## orthorhombic Zn₃CaMgSe₅ (Imm2)
GGA-PBEsol results
average volume per atom: 25.2 Å3/atom